| formula | symmetry | case | functional | remark | result |
|---|---|---|---|---|---|
| strontium calcium magnesium arsenide (SrCaMgAs2) | #36 | - | r2SCAN+D3(BJ)-ATM | - | orientationally averaged electronic relative permittivity ε_r,∞ 7.687; orientationally averaged refractive index in the long-wavelength limit 2.772 |
| intermetallic ZrTi2Pd | #123 | - | EAM (force field) | doubtful: it relaxed to a cell whose proportions differ from the given one's by over 8% | c44 68.94 GPa; polycrystalline Poisson's ratio ν (Hill average) 0.403; polycrystalline longitudinal sound velocity 5.045 km s⁻¹; transverse elastic wave velocity in the polycrystal 2.038 km s⁻¹; elastic Debye temperature θ_D 259.8 K |
| intermetallic Hf2Ru | #164 | - | MACE-MPA-0 (machine-learned potential) | - | lowest zone-centre optic mode frequency (negative when imaginary) 84.64 1/cm |
| intermetallic Nb2Co | #139 | - | N12 | - | net magnetization 0.13 μ_B/atom |
| intermetallic ScAgGaSn | #47 | - | r2SCAN | - | atomic volume 19.5 A^3/atom |
| AuGaS2 | P42/m | - | PBEsol | - | static relative permittivity 5.8 |
| ordered Mg0.25Hg0.25Zn0.25Cd0.25Te | #8 | biaxially strained by -3% in the (010) plane | PBEsol | without LO-TO splitting | highest optical phonon frequency at Γ 260 1/cm |
| Br1 Cl3 Cs1 In1 Rb2 | #6 | - | r2SCAN | - | conduction-band effective mass 0.73 m₀ |
| intermetallic RhPt4Al5 | #83 | - | TPSS | - | calculated band gap 0.00 eV |
| intermetallic Sr2Ca | #166 | - | r2SCAN+SOC | - | atomic volume 52.1 A^3/atom |
| Ca4La4IrRu | I4/mmm | +1% biaxial strain in the (001) plane, other dimensions held | r2SCAN | - | electronic density of states near the Fermi level (within about 0.2 eV) 0.783 states/eV per atom; total energy per atom referenced to zero strain 2.223 meV atom⁻¹; direction-averaged in-plane stress σ_ip (positive for tension) 0.958 GPa |
| ordered Ga0.75Al0.25As0.5Sb0.5 | #160 | uniaxial strain ε = -1% along [1-100] | LDA | - | total energy per atom referenced to zero strain 0.573 meV atom⁻¹; uniaxial stress σ (positive in tension) -0.795 GPa |
| intermetallic YZrAl | #129 | - | optB88-vdW | - | formation energy -0.31 eV per atom |
| intermetallic ScRhNiLi | #216 | - | HSEsol | - | atomic volume 13.6 A^3/atom |
| TiSiO4 | Cmmm | +4.5% shear strain between [010] and [001] | r2SCAN | - | total energy per atom referenced to zero strain 7.380 meV atom⁻¹; stress in shear 5.753 GPa |
| Pb4 S1 Se4 Sr1 | #71 | - | PBEsol | - | bulk modulus B 53 GPa |
| As1 Rb1 Te2 | #160 | - | PBEsol | - | bulk modulus B 32 GPa |
| SrMgS2O8 | R-3 | - | HSE06 | without LO-TO splitting | highest optical phonon frequency at Γ 1204 1/cm |
| Ga4NP2Bi | Pmm2 | - | PET-OMat-S (machine-learned potential) | - | lowest zone-centre optic mode frequency (negative when imaginary) 39.34 1/cm |
| L12 titanium trialuminide | - | - | vdW-DF3-opt2 | - | electronic density of states near the Fermi level (within about 0.2 eV) 0.605 states/eV per atom; average v_F 4.991 10⁵ m/s |
| K5AuI4 | I4/mmm | - | PET-MAD-S 1.6+D3(BJ) (machine-learned potential) | - | bulk modulus B 13 GPa |
| cesium calcium iodide (Cs2CaI4) | #139 | (001) in-plane biaxial strain of +1.6%, no out-of-plane cell relaxation | HSE06 | - | calculated smallest direct gap 4.865 eV |
| At1 Br3 Hf4 N4 | #42 | - | r2SCAN+D3(BJ) | - | hole effective mass m_h* harmonically averaged over directions 0.555 m₀; highest phonon frequency at q = 0 for the cell used in the calculation 794.8 1/cm; mixing energy relative to HfNAt and HfNBr in the Pmmn structure -0.982 meV atom⁻¹ |
| zirconium tin platinum selenide (Zr2SnPtSe8) | #156 | - | rVV10 | - | formation energy -0.82 eV per atom |